Calculated properties

Crystal; Symmetry; Case; Method; Energy relative to the unstrained cell [meV/atom]; Mean in-plane stress, positive in tension [GPa]
La2PdSi3; Pmm2; +2% biaxial strain in the (001) plane; PET-MAD-S 1.6 (machine-learned potential); 6.179; 2.195